Computed values

Within HSE06+D3(BJ)//r2SCAN+rVV10, a 2-atom Ti cluster on hydroxylated monoclinic HfO2(-111), with 2.3 terminal OH and 2.3 bridging OH per nm² (lowest form found, including any reaction with the surface) (remark: the same calculation in r2SCAN+rVV10 missed its lab check; may include a change of the surface itself; it reacts with the surface, and a lower structure may well be missing) is found to have a −E_form per atom of the adsorbed cluster, relative to isolated adatoms (positive = stable) of 0.62 eV.
Re 4-mer on Si(111) with a complete CH₃ termination of one CH₃ on every top Si atom (lowest-lying isomer found, unreacted with the support) was studied in r2SCAN+rVV10 (remark: this method missed its lab check; may include a change of the surface itself; rests on an intact structure that is metastable against reacting with the surface), where its −E_form per atom of the adsorbed cluster, relative to isolated adatoms (positive = stable) equals 3.11 eV, its dissociation energy for loss of one atom as an isolated adatom equals 5.24 eV and its fragmentation energy into adsorbed clusters of 2 and 2 atoms equals 5.84 eV.